DFT results

EAM (force field) gives ZrFePd₄ (space group F4̄3m) a shear modulus (Hill average) of 60.39 GPa, a Young's modulus (Hill average) of 165.0 GPa, an elastic constant C11 of 274.8 GPa, an elastic constant C12 of 171.6 GPa, an elastic constant C44 of 67.07 GPa and a highest zone-centre vibration of the computed cell of 334.6 cm⁻¹. PET-OMat-S (machine-learned potential) gives V₃C₂ (space group Cmcm) a shear modulus (Hill average) of 143.4 GPa, a Young's modulus (Hill average) of 365.6 GPa, a highest zone-centre vibration of the computed cell of 765.1 cm⁻¹, a Poisson's ratio (Hill average) of 0.275, a longitudinal speed of sound in a polycrystal of 8.780 km/s and a transverse speed of sound in a polycrystal of 4.894 km/s. rVV10 gives Ge₆SSeTe₄ (space group P3m1) a shear modulus (Hill average) of 18.86 GPa, a Young's modulus (Hill average) of 47.97 GPa, an elastic constant C11 of 84.01 GPa and an elastic constant C12 of 24.70 GPa. PET-MAD-S 1.6 (machine-learned potential) predicts that YLuS₃ (space group Cmcm) has a shear modulus (Hill average) of 35.31 GPa, a Young's modulus (Hill average) of 93.09 GPa, a Poisson's ratio (Hill average) of 0.318, a longitudinal speed of sound in a polycrystal of 4.938 km/s, a transverse speed of sound in a polycrystal of 2.550 km/s and an elastic Debye temperature of 303.3 K. PET-OMAD-S (machine-learned potential) gives Hf2TaGe6 (space group C222) a shear modulus (Hill average) of 88.48 GPa, a Young's modulus (Hill average) of 216.8 GPa, a Poisson's ratio (Hill average) of 0.225, a longitudinal speed of sound in a polycrystal of 4.821 km/s, a transverse speed of sound in a polycrystal of 2.872 km/s and an elastic Debye temperature of 370.0 K. MACE-MPA-0 (machine-learned potential) predicts that LaScRhSi₂ (space group I4̄m2) has a shear modulus (Hill average) of 48.96 GPa, a Young's modulus (Hill average) of 127.4 GPa, an elastic constant C11 of 150.8 GPa, an elastic constant C12 of 84.71 GPa, an elastic constant C13 of 80.80 GPa and an elastic constant C33 of 168.6 GPa. SevenNet-0 (machine-learned potential) gives CoCuAu₄Sn₈ (space group P1̄) a shear modulus (Hill average) of 12.34 GPa, a Young's modulus (Hill average) of 34.82 GPa, a highest zone-centre vibration of the computed cell of 173.2 cm⁻¹, an energy of mixing from CoAu2Sn4 and CuAu2Sn4 in the C2/m structure of -1.660 meV/atom, a Poisson's ratio (Hill average) of 0.411 and a longitudinal speed of sound in a polycrystal of 2.910 km/s. DFT (PBEsol) predicts that Cd4HgSeTe4 (space group Cm) (remark: doubtful: it relaxed to a cell whose proportions differ from the given one's by over 8%) has a shear modulus (Hill average) of 13.67 GPa, a Young's modulus (Hill average) of 37.07 GPa, an elastic constant C11 of 65.02 GPa, an elastic constant C12 of 34.15 GPa, an elastic constant C13 of 29.50 GPa and an elastic constant C33 of 68.26 GPa. PET-OMat-S (machine-learned potential) predicts that InGa7 (space group I4/mmm) (remark: doubtful: it relaxed to a cell whose proportions differ from the given one's by over 8%) has a shear modulus (Hill average) of 11.84 GPa, a Young's modulus (Hill average) of 32.70 GPa, an elastic constant C11 of 94.77 GPa, an elastic constant C12 of 55.87 GPa, an elastic constant C13 of 9.72 GPa and an elastic constant C33 of 83.66 GPa. r2SCAN meta-GGA predicts that KCrTe₂ (space group R3̄m) has a shear modulus (Hill average) of 22.67 GPa, a Young's modulus (Hill average) of 56.20 GPa, a largest spin moment on one atom of 3.380 μB, a Poisson's ratio (Hill average) of 0.239, a longitudinal speed of sound in a polycrystal of 3.696 km/s and a transverse speed of sound in a polycrystal of 2.163 km/s. r2SCAN meta-GGA predicts that Zr₂Pt₂SnSi (space group R3m) has a shear modulus (Hill average) of 69.29 GPa, a Young's modulus (Hill average) of 180.8 GPa, an elastic constant C11 of 251.0 GPa, an elastic constant C12 of 109.3 GPa, an elastic constant C13 of 101.3 GPa and an elastic constant C33 of 262.1 GPa. PET-MAD-S 1.6 (machine-learned potential) predicts that Cs₂K₂Zn₄SbP₃ (space group Cm) has a shear modulus (Hill average) of 25.88 GPa, a Young's modulus (Hill average) of 62.71 GPa, a highest zone-centre vibration of the computed cell of 357.5 cm⁻¹, an energy of mixing from CsKZn2Sb2 and CsKZn2P2 in the P-3m1 structure of 28.98 meV/atom, a Poisson's ratio (Hill average) of 0.212 and a longitudinal speed of sound in a polycrystal of 4.166 km/s. PET-MAD-S 1.6 (machine-learned potential) predicts that MgLaPdSi2 (space group I-4m2) has a shear modulus (Hill average) of 46.98 GPa, a Young's modulus (Hill average) of 118.4 GPa, an elastic constant C11 of 136.6 GPa, an elastic constant C12 of 52.36 GPa, an elastic constant C13 of 57.11 GPa and an elastic constant C33 of 133.6 GPa. GFN1-xTB (tight binding) predicts that In₆Al₃GaP₁₀ (space group C2) has a shear modulus (Hill average) of 29.08 GPa, a Young's modulus (Hill average) of 76.70 GPa, a highest zone-centre vibration of the computed cell of 378.3 cm⁻¹, an energy of mixing from In3Ga2P5 and In3Al2P5 in the I-4m2 structure of -10.90 meV/atom, a Poisson's ratio (Hill average) of 0.319 and a Vickers hardness (empirical estimate) of 4.391 GPa. Stillinger-Weber (force field) predicts that Zn₅Hg₃Se₄Te₄ (space group Cm) has a shear modulus (Hill average) of 23.56 GPa, a Young's modulus (Hill average) of 62.66 GPa, a highest zone-centre vibration of the computed cell of 303.1 cm⁻¹, an energy of mixing from Zn2SeTe and Hg2SeTe in the P3m1 structure of 12.75 meV/atom, a Poisson's ratio (Hill average) of 0.330 and a longitudinal speed of sound in a polycrystal of 3.732 km/s. SevenNet-0 (machine-learned potential) gives Ta6InSn (space group Pm-3) (remark: doubtful: the cell is unstable against strain in DFT) a shear modulus (Hill average) of 41.89 GPa, a Young's modulus (Hill average) of 117.1 GPa, a Poisson's ratio (Hill average) of 0.398, a longitudinal speed of sound in a polycrystal of 4.136 km/s, a transverse speed of sound in a polycrystal of 1.706 km/s and an elastic Debye temperature of 215.3 K. SevenNet-0 (machine-learned potential) predicts that HfSc₂PdCu₂Zn₃ (space group Amm2) has a shear modulus (Hill average) of 21.34 GPa, a Young's modulus (Hill average) of 59.91 GPa, a highest zone-centre vibration of the computed cell of 182.0 cm⁻¹, an energy of mixing from Hf3PdCu2Zn3 and Sc3PdCu2Zn3 in the P-62m structure of -2.591 meV/atom, a Poisson's ratio (Hill average) of 0.404 and a longitudinal speed of sound in a polycrystal of 4.137 km/s. PET-OMat-S (machine-learned potential) gives La₃YBi₃Sb (space group Amm2) a shear modulus (Hill average) of 23.78 GPa, a Young's modulus (Hill average) of 61.35 GPa, a highest zone-centre vibration of the computed cell of 140.1 cm⁻¹, an energy of mixing from La3YSb4 and La3YBi4 in the Cmmm structure of 2.224 meV/atom, a Poisson's ratio (Hill average) of 0.290 and a longitudinal speed of sound in a polycrystal of 3.298 km/s. HISS gives CaO₂ (space group Immm) a shear modulus (Hill average) of 49.60 GPa, a Young's modulus (Hill average) of 128.4 GPa, a Poisson's ratio (Hill average) of 0.294, a longitudinal speed of sound in a polycrystal of 7.327 km/s, a transverse speed of sound in a polycrystal of 3.958 km/s and an elastic Debye temperature of 565.2 K. MACE-MPA-0 (machine-learned potential) predicts that Au₂Rh₂Ge₂Se₇S (space group Cm) has a shear modulus (Hill average) of 21.26 GPa, a Young's modulus (Hill average) of 58.27 GPa, a highest zone-centre vibration of the computed cell of 306.6 cm⁻¹, an energy of mixing from AuRhGeS4 and AuRhGeSe4 in the Imma structure of -1.333 meV/atom, a Poisson's ratio (Hill average) of 0.370 and a longitudinal speed of sound in a polycrystal of 3.777 km/s. SevenNet-l3i5 (machine-learned potential) gives V₃Rh₅ (space group Amm2) a shear modulus (Hill average) of 39.33 GPa, a Young's modulus (Hill average) of 111.5 GPa, a Poisson's ratio (Hill average) of 0.417, a longitudinal speed of sound in a polycrystal of 5.262 km/s, a transverse speed of sound in a polycrystal of 1.985 km/s and an elastic Debye temperature of 279.0 K. DFT (PBEsol) gives Sc₇AlN₈ (space group R3̄m) a shear modulus (Hill average) of 160.2 GPa, a Young's modulus (Hill average) of 385.6 GPa, an elastic constant C11 of 435.6 GPa, an elastic constant C12 of 114.9 GPa and an elastic constant C13 of 99.21 GPa. PET-OMAD-S (machine-learned potential) gives Ge₉C (space group R3m) a shear modulus (Hill average) of 40.77 GPa, a Young's modulus (Hill average) of 103.1 GPa, an elastic constant C11 of 127.0 GPa, an elastic constant C12 of 45.76 GPa, an elastic constant C13 of 40.04 GPa and an elastic constant C33 of 152.4 GPa. PET-OMat-S (machine-learned potential) gives TaNb₃W₄ (space group I4mm) a shear modulus (Hill average) of 68.85 GPa, a Young's modulus (Hill average) of 187.5 GPa, a highest zone-centre vibration of the computed cell of 236.5 cm⁻¹, an energy of mixing from NbW and TaW in the P4/nmm structure of 0.141 meV/atom, a Poisson's ratio (Hill average) of 0.362 and a longitudinal speed of sound in a polycrystal of 4.684 km/s.